KCl (muriate of potash) by revPBE -> GH 7.99 GPa, isotropic Young's modulus in the Voigt–Reuss–Hill (VRH) scheme 19.93 GPa, second-order elastic constant C11 27.30 GPa, second-order elastic constant C12 6.02 GPa, second-order elastic constant C44 6.59 GPa; vs experiment: shear modulus 9.51 GPa (NaCl structure, polycrystal, 298 K, Voigt-Reuss-Hill average of single-crystal constants, from single-crystal elastic constants), Young's modulus 25 GPa (cubic, 293 K, polycrystal average from single-crystal data), C11 40 GPa (NaCl type, single crystal), C12 6.6 GPa (single crystal, 300 K, adiabatic), C44 6.25 GPa (single crystal, 293 K, ultrasonic)
CdInGaTe4 (P222) by MACE-MPA-0 (machine-learned potential) (remark: without LO-TO splitting) -> highest Γ-point phonon frequency 182 cm^-1
monoclinic Ag5LiPb2 (Pm, no. 6) by PBEsol -> average Pb-site bond length (12 nearest neighbors) 3.003 Å
rhombohedral C5Si3Sn2 (R3m, no. 160) by rev-vdW-DF2 -> average DOS within approximately ±0.2 eV of the Fermi level 0.142 states/eV per atom
cubic KLaO6Ti2 (Fm-3m, no. 225) by r²SCAN -> heat of formation -3.30 eV per atom
orthorhombic chromium(III) vanadate, +2.4% biaxial strain in the (010) plane, other dimensions held by PBEsol (remark: not the ground state) -> average nearest-neighbour interatomic distance 1.759 Å, shortest bond length from O to its first coordination sphere 1.665 Å, longest O–neighbour distance in the first coordination sphere 2.019 Å
permingeatite (Cu3SbSe4), +3% biaxial strain in the (001) plane by PBEsol -> strain component in the direction normal to (001) -4.219 %
monoclinic CuIn2Sn (C2/m, no. 12) by PBEsol -> computed bandgap 0.00 eV
cubic Co4NbTi (F-43m, no. 216), -3% biaxial strain in the (110) plane by PBEsol -> volume 11.5 A^3/atom
monoclinic AlGaN4Sc2 (Cm, no. 8) by PBEsol (remark: without LO-TO splitting) -> highest Γ-point phonon frequency 685 cm^-1
orthorhombic Co2Fe3Ti (Cmmm, no. 65), -3% biaxial strain in the (010) plane by PBE (remark: doubtful) -> cell parameter a 3.884 Å, cell length b 12.45 Å, cell parameter along the c axis 2.862 Å, D_calc 7.997 g/cc, average nearest-neighbour interatomic distance 2.413 Å, shortest bond length from Co to its first coordination sphere 2.413 Å
MgTi2O4 (Fd-3m), -2.4% biaxial strain in the (001) plane, other dimensions held by GFN1-xTB (tight binding) -> average DOS within approximately ±0.4 eV of the Fermi level 0.886 states/eV per atom, strain energy 8.428 meV per atom, average in-plane stress (tensile positive) -7.107 GPa